1. C1 N3 Zr4 (P-1, #2), boron-for-carbon substitution, on 1 of 4 sublattice sites: r2SCAN+rVV10 electronic density of states near the Fermi level (within about 0.4 eV) 0.276 states/eV per atom
2. Ni5 Rh1 Ti6 (C2/m, #12): DFT (PBEsol) min. internuclear distance 2.499 Å
3. Co1 Nb1 Te2 (P3m1, #156), freestanding sheet, number of layers: 1: HSE03 (remark: doubtful) EA 4.4 eV
4. B2 Nb1 O6 Sr1 (R-3, #148), neutral oxygen vacancy defect, 30 atoms per supercell: HSE06 hybrid DFT electronic density of states near the Fermi level (within about 0.4 eV) 0.186 states/eV per atom
5. Mn7Fe (Fm-3m), neutral Fe-on-Mn antisite (next to 12 Mn), 32-atom cell, Fe-rich: MACE-MPA-0 (machine-learned potential) ΔEf -0.1 eV
6. Ba1 Si1 Te3(001) slab (P-1, #2), 7.9 Å thin film: r2SCAN meta-GGA surface energy per unit area 0.2 J/m^2
7. CaBi2O4 (Fdd2): MACE-MPA-0 (machine-learned potential) formation energy -1.8 eV per atom
8. ordered Cd0.75Hg0.25Se (Pm, #6): HLE17 calculated largest Eg near the Fermi energy 0.996 eV, calculated electronic gap between occupied and empty levels 0.996 eV
9. KIrS2 (R-3m), (11-20) surface, 9.3 Å film: mBEEF (remark: doubtful: it includes the strain energy of another functional's geometry) surface energy per unit area 0.8 J/m^2
10. Co1 Pt1 Si1 (F-43m, #216), neutral cobalt vacancy defect, supercell size: 24 atoms, reference: pure elements: DFT (PBEsol) ΔEf 1.1 eV
11. Ag2 F8 Rh1(100) slab (C2/m, #12), 9.6 Å thin film: r2SCAN meta-GGA (remark: doubtful) work function 7.4 eV
12. Ba1 In1 O6 Te1 (P312, #149): MACE-MPA-0 (machine-learned potential) Hill-averaged shear modulus GH 20.80 GPa, VRH Young's modulus 56.27 GPa, second-order elastic constant C11 129.7 GPa, second-order elastic constant C12 79.86 GPa, second-order elastic constant C13 34.04 GPa, second-order elastic constant C33 69.78 GPa
13. VH4O2I2 (C2/m): PBEsol+SOC (remark: doubtful) direction-averaged hole mass mh (harmonic mean) 2.002 m₀
14. Be3 S3 Se1 Zn1 (R3m, #160), tellurium-for-selenium substitution, on 1 of 4 sublattice sites: DFT-LDA calculated largest Eg near the Fermi energy 1.265 eV, calculated electronic gap between occupied and empty levels 1.265 eV
15. Pd1 S6 Ta2 (C2/m, #12): rVV10 electronic density of states near the Fermi level (within about 0.4 eV) 0.135 states/eV per atom
16. Ba1 Ir4 Si4(001) slab (I4/m, #87), 8.2 Å thin film: DFT-LDA electronic density of states near the Fermi level (within about 0.2 eV) 0.503 states/eV per atom
17. O6 Pb1 Sr2 Zr1 (R3, #146): r2SCAN meta-GGA (remark: doubtful) average volume per atom 14 Å^3/atom
18. Al1 N1 (R3m, #160), carbon-for-nitrogen substitution (site 2 of 5), on 1 of 35 sublattice sites: SCAN (remark: doubtful: it includes the strain energy of another functional's geometry) energy of substitution 5.1 eV
19. KRhTe2 (P-3m1), (10-10) surface, 10.6 Å film: HSE03+SOC calculated lowest direct band-gap energy E_dir 0.735 eV
20. ordered In0.5Ga0.5As0.5Sb0.5 (Pmm2, #25), neutral indium-on-gallium antisite (site 3 of 3), supercell size: 24 atoms, reference: pure elements: PET-OMAD-S (machine-learned potential) ΔEf 0.1 eV
21. Ca2RhPdSn4 (Amm2), neutral Ca-on-Rh antisite, 32-atom cell: r2SCAN meta-GGA electronic density of states near the Fermi level (within about 0.4 eV) 0.384 states/eV per atom
22. In1 N6 Sc4 Y1 (Pm, #6): r2SCAN meta-GGA lattice parameter a 5.644 Å, length of lattice vector b 3.254 Å, c lattice constant 7.934 Å
23. ordered Hf0.875Ti0.125C (C2/m, #12), neutral titanium-on-hafnium antisite (site 1 of 4), supercell size: 32 atoms, reference: pure elements: r2SCAN-L (remark: doubtful: it includes the strain energy of another functional's geometry) ΔEf 0.5 eV
24. In2 Sn1 Te1 (I-42d, #122), neutral indium vacancy defect, supercell size: 32 atoms, reference: pure elements: r2SCAN meta-GGA (remark: doubtful) ΔEf 1.4 eV
25. Cs1 S2 Sc1(11-20) slab (P63/mmc, #194), 5.7 Å thin film: HISS ionisation energy 4.6 eV
26. ordered MoS1.75Te0.25 (P3m1, #156), neutral molybdenum vacancy defect (site 4 of 4), 36 atoms per supercell: DFT-LDA (remark: doubtful) net spin magnetic moment per cell 0.001 μ_B
27. Ga2 La1 Zn5(100) slab (Immm, #71), 10.1 Å thin film: r2SCAN meta-GGA mean nearest-neighbour distance 2.576 Å, distance between the top and bottom atomic planes of the slab 8.574 Å, min. internuclear distance 2.427 Å
28. Mo1 Si2 Ti2 (P4/mbm, #127): r2SCAN+rVV10 electronic density of states near the Fermi level (within about 0.4 eV) 0.450 states/eV per atom
29. Al4 Cd1 Mn1 O8 (F-43m, #216): LDA+U average electron effective mass 0.34 m₀
30. Co1 Nb1(010) slab (Pnma, #62), 4.0 Å thin film: r2SCAN meta-GGA electronic density of states near the Fermi level (within about 0.2 eV) 0.975 states/eV per atom
31. HfTiP (P31m), neutral Ti vacancy, 27-atom cell, from the pure elements: PET-OMAD-S (machine-learned potential) ΔEf 2.1 eV
32. LaYBi (P4/nmm), (100) surface, 4.6 Å film: r2SCAN meta-GGA mean nearest-neighbour distance 3.256 Å, distance between the top and bottom atomic planes of the slab 2.488 Å, min. internuclear distance 3.235 Å